Computed values

aminated monoclinic HfO2(001), with 3.8 bridging NH2 and 3.8 bridging OH per nm², surface O atom (bonded to 2 Hf, and to C of the adsorbate; accepting an H bond from O; 0.3 Å below the adsorbate-free surface's top heavy atom) beside intact adsorbed CO2, coverage 0.95 per nm² by r2SCAN+rVV10 (remark: the surface is metastable, as it has a lower form; at best metastable, as a reacted form is lower) => shortest bond length O-Hf 2.16 Å, longest bond length O-Hf 2.18 Å, bond length O-C (to the adsorbate) 1.44 Å, hydrogen-bond length from H to its acceptor (accepted from O) 1.71 Å